Relaxed structures from a DFT study of a free-standing (100) film of 2 cation layers cut from cubic (Fm-3m) HfO2; bare

They can include metastable forms, forms that only their symmetry keeps from distorting, and reference structures, such as a clean host or a free molecule. Many lattices were held, and may come from another functional. Learned potentials proposed many of the starting structures, and made any amorphous part.

A film (4 Hf and 8 O atoms), relaxed in r2SCAN+rVV10:
12
Lattice="5.0398 0 0 0 5.0398 0 0 0 18.8" pbc="T T F"
O 3.403 1.564 6.981
O 1.1 4.07 7.342
Hf 4.604 0.258 7.879
Hf 2.275 2.693 8.224
O 0.784 1.477 8.715
O 3.872 3.815 9.109
O 3.344 1.263 9.563
O 1.571 3.452 10.207
Hf 4.956 2.244 10.54
Hf 3.069 4.682 10.851
O 4.978 0.528 11.41
O 3.816 3.196 11.819
